Crystal	Symmetry	Case	Theory	Result
monoclinic PdPtNi3GeSi3	Pm	-	LDA	mean density of states in a window of roughly ±0.4 eV centred on EF 0.362 states/eV per atom
WPt5	Cmmm	(100) surface, 3.9 Å film	HSE06	calculated Eg 0.00 eV
triclinic Y3NiAl3	P-1	Ni_{i}^{0} center, 28 atoms/cell	r²SCAN	mean density of states in a window of roughly ±0.4 eV centred on EF 0.755 states/eV per atom
monoclinic UCd2O5	C2/c	U_{i}^{0} center, 32 atoms/cell	PBEsol	total spin moment per cell 5.942 Bohr magnetons